Simulation summary

formula & space group & system & theory & remark & result & expt. \\
\hline
Zr2Co2Ag & Immm & - & PBEsol & - & magnetization M 0.0 Bohr magnetons per atom & - \\
MgSe & P42/mnm & - & DSH & - & calculated energy gap 4.6 eV & MgSe (zincblende, F-43m): band gap 4.0 eV \\
ZrTaTi₂Ge₂ & P4mm & - & optB86b-vdW & - & calculated energy gap 0.0 eV & - \\
Sc₂PbGe & Pm & - & r2SCAN+SOC & - & density of states N(E) averaged over approximately E_F ± 0.4 eV 0.539 states/eV per atom; E_mix (ref. ScPb and ScGe, both Cmcm) 80.90 meV per atom & - \\
KRhF₆ & R-3 & - & HSE06 & - & minimum optical phonon frequency ω_min at the Γ point (imaginary modes negative) -312.6 cm^-1 & - \\
Pb₅SSe₃Te & I4mm & uniaxial [001] strain of -0.75% & HSE06 & without LO-TO splitting & highest phonon wavenumber at q = 0 (without LO–TO splitting) 203 cm^-1 & - \\
Pt₄AgTiCu₄ & Pmmm & biaxial ε_∥ = -3%, (100) plane & PBEsol & - & density of states N(E) averaged over approximately E_F ± 0.2 eV 0.467 states/eV per atom; ΔE vs. the undeformed cell 20.76 meV per atom; avg. in-plane stress (+ = tension) -7.591 GPa & - \\
In₄Al₂PSb₅ & P3m1 & - & r2SCAN & - & E_f -0.2 eV per atom & - \\